Computed values

1. Fe₅Ni₂Pt₃ [P4/mmm]: TPSS magnetic moment 1.68 μB/atom
2. BiRuAl2O6 [R3], on the lattice of BiRuFe2O6: PBEsol magnetic moment 0.10 μB/atom
3. FeNbO₆Pb₂ [Fm-3m], at 5 GPa: PBEsol (remark: doubtful) magnetic moment 0.44 μB/atom
4. Br₂Cu₃O₄Sr₂ [I4/mmm], -1% uniaxial strain along [001]: r2SCAN magnetic moment 0.09 μB/atom
5. Ba₄Mn₃O₁₂Zr [R-3m]: r2SCAN magnetic moment 0.15 μB/atom
6. EuNaZn₂ [P4/mmm], at 2 GPa: PBE magnetic moment 0.00 μB/atom
7. alpha-ferric oxide [R-3c], spins alternating (10-10) planes: LAK magnetic moment 0.00 μB/atom [observed: Fe2O3 (α (hematite), R-3c): saturation moment per atom = 0.002 μB (in a saturating field, along perpendicular to [111], weak ferromagnetic moment of canted antiferromagnet)]
8. cubic double perovskite Ba₂CaO₆Os, +0.75% biaxial strain in the (111) plane: PBEsol magnetic moment 0.18 μB/atom
9. L12 FeNi₃, -1.2% biaxial strain in the (001) plane: AM05 magnetic moment 1.18 μB/atom [observed: unstrained Fe0.25Ni0.75 (Pm-3m): saturation moment per atom = 1.22 μB (single crystal, 300 K, atomically ordered, volume magnetization)]
10. CrO₁₅Sr₅Ti₄ [Cmmm]: r2SCAN magnetic moment 0.08 μB/atom
11. CuFe₈Ni₃ [P-3m1]: WC (remark: doubtful) magnetic moment 0.46 μB/atom
12. Nb₂O₈VW [Pm]: PBE magnetic moment 0.00 μB/atom